Simulation summary

[r2SCAN+rVV10] borophosphosilicate glass (Si28B6P4O75, B:P:Si = 3:2:14), reaction P-O + H2O → P-OH + H-O of one molecule with one P-O bond, at one 1.57 Å bond picked for a low transition state, with the attacked P bonded to 4 O, and the leaving O to 1 P and 1 Si at an angle of 128° to the bond, at the transition state (remark: the glass is a bond-switching model; the highest of 2 saddles; the H passes by way of another atom; a higher saddle may lie on the way): Bader charge on the attacked P atom = 3.72 e, net Bader charge on the departing O = -1.59 e, q_Bader(O of the molecule) = -1.32 e, q_Bader(transferred H) = 0.64 e